{"formula": "Ruddlesden-Popper Ba₂ZrO₄", "sg": "I4/mmm", "case": "[110]–[001] shear strain: +2.25%", "xc": "rigid-ion Morse (force field)", "strain energy Es [meV atom⁻¹]": 0.801, "shear stress [GPa]": 0.670}
{"formula": "wurtzite CdTe", "sg": "P63mc", "case": "+1.5% shear strain between [11-20] and [1-100]", "xc": "DFT (LDA)", "strain energy Es [meV atom⁻¹]": 0.300, "shear stress [GPa]": 0.192}
{"formula": "delafossite silver gallium oxide", "sg": "R-3m", "case": "uniaxial [0001] strain of -3%, laterally clamped", "xc": "r2SCAN+D4", "strain energy Es [meV atom⁻¹]": 17.57, "tension-positive uniaxial stress [GPa]": -15.55}
{"formula": "trigonal Ba₃SrTa₂O₉", "sg": "P-3m1", "case": "+2.4% (10-10) biaxial strain, out-of-plane dimension fixed", "xc": "DFT-PBEsol", "strain energy Es [meV atom⁻¹]": 11.47, "half-trace of the in-plane stress tensor (compression negative) [GPa]": 4.641}
{"formula": "tetragonal Fr₂CdH₄", "sg": "I4/mmm", "case": "[001]–[110] shear strain: +3.6%", "xc": "DFT (r2SCAN)", "strain energy Es [meV atom⁻¹]": 0.499, "shear stress [GPa]": 0.218}
{"formula": "Heusler Co₂MnGa", "sg": "Fm-3m", "case": "+2% biaxial strain parallel to (111)", "xc": "PET-OMat-S (machine-learned potential)", "strain energy Es [meV atom⁻¹]": 11.38, "half-trace of the in-plane stress tensor (compression negative) [GPa]": 7.494}
{"formula": "tetragonal MgCu₂GeSe₄", "sg": "I-42m", "case": "uniaxial strain ε = +1.5% along [001]", "xc": "DFT-PBEsol", "strain energy Es [meV atom⁻¹]": 0.614, "tension-positive uniaxial stress [GPa]": 0.597}
{"formula": "orthorhombic Ba₂Tl₂O₅", "sg": "Ima2", "case": "-1.2% biaxial strain parallel to (001)", "xc": "PET-MAD-S 1.6 (machine-learned potential)", "strain energy Es [meV atom⁻¹]": 2.254, "half-trace of the in-plane stress tensor (compression negative) [GPa]": -1.658}
{"formula": "hexagonal Si₂CGe", "sg": "P6₃mc", "case": "-1.5% biaxial strain parallel to (0001)", "xc": "PET-OMAD-S (machine-learned potential)", "strain energy Es [meV atom⁻¹]": 4.048, "half-trace of the in-plane stress tensor (compression negative) [GPa]": -2.858}
{"formula": "MgCdSn2P2As2", "sg": "P1", "case": "+1.5% uniaxial strain along [100]", "xc": "DFT (r2SCAN)", "strain energy Es [meV atom⁻¹]": 0.939, "tension-positive uniaxial stress [GPa]": 0.767}
{"formula": "AgTlGeF6", "sg": "P312", "case": "-3% biaxial strain in the (0001) plane", "xc": "DFT (r2SCAN)", "strain energy Es [meV atom⁻¹]": 6.771, "half-trace of the in-plane stress tensor (compression negative) [GPa]": -1.991}
{"formula": "trigonal B₃PAsSb", "sg": "P3m1", "case": "uniaxial strain ε = -0.8% along [0001]", "xc": "DFT-PBEsol", "strain energy Es [meV atom⁻¹]": 0.922, "tension-positive uniaxial stress [GPa]": -2.582}